First-principles data

Formula	Symmetry	Method	rms electron velocity at the Fermi level [10⁵ m/s]	Drude plasma frequency for E ∥ a [eV]	Drude plasma frequency for E ∥ b [eV]	ħω_p,c [eV]
Dy2MnIr3	P6_3/mmc	r2SCAN meta-GGA	1.70	1.73	1.73	1.60